* (1 1 0) B2 nickel monoaluminide surface (space group Pm3̄m, cubic), thickness t = 8.1 Å: DFT-PBE (remark: doubtful: it includes the strain energy of another functional's geometry) surface energy 1.56 J/m2
* Pb5SSe2Te2 (space group R3m), (11-20) surface, 4.4 Å film: MACE-MPA-0 (machine-learned potential) surface energy 0.15 J/m2
* (1 0 0) Co₂NiSi₆ surface (space group Immm, orthorhombic), thickness t = 3.8 Å: vdW-DF-cx (remark: doubtful: it includes the strain energy of another functional's geometry) surface energy 1.96 J/m2
* (1 0 0) TaNiAl₂ surface (space group I4̄m2, tetragonal), thickness t = 7.6 Å: PW91 (remark: doubtful: it includes the strain energy of another functional's geometry) surface energy 1.79 J/m2